DFT results

When orthorhombic RbAg3I6 in Cmmm, #65 (at 3 GPa) is calculated with PET-OMAD-S (machine-learned potential), the volume is 31.9 Å³ per atom.
When rhombohedral Ni3Te4 in R-3m, #166 is calculated with r²SCAN+rVV10, the volume is 21.0 Å³ per atom.
When orthorhombic BaSe2Mo2O11 in Cmc2_1, #36 (+2.25% (010) biaxial strain) is calculated with optB88-vdW, the volume is 16.0 Å³ per atom.
When monoclinic ordered RuGe0.5Si0.5 in P2_1, #4 is calculated with MACE-MPA-0 (machine-learned potential), the volume is 13.9 Å³ per atom.
When orthorhombic Zr3AlN in Cmcm, #63 (+3% uniaxial deformation along [001]) is calculated with HSEsol, the volume is 17.3 Å³ per atom.
When hexagonal LaB4C4 in P-6m2, #187 is calculated with DFT (r2SCAN), the volume is 13.0 Å³ per atom.
When B20 CoGe in P213 (-1.2% biaxial strain in the (001) plane) is calculated with DFT (r2SCAN), the volume is 11.9 Å³ per atom.
We ran DFT (PBEsol) on cubic TiNbCo4 in F-43m, #216 and found that its volume is 11.9 Å³ per atom.
When trigonal Sr2In6Ga in P-3m1, #164 is calculated with DFT (PBEsol), the volume is 26.5 Å³ per atom.
When rhombohedral VCoNiSi3 in R3m, #160 (+1.5% uniaxial deformation along [1-100]) is calculated with SevenNet-0 (machine-learned potential), the volume is 13.4 Å³ per atom.
We ran HSE06+D3 on monoclinic C3IN in P2_1/m, #11 (at 3 GPa) and found that its volume is 18.0 Å³ per atom.
We ran DFT (PBEsol) on tetragonal NiPdSi2 in P4mm, #99 and found that its volume is 12.7 Å³ per atom.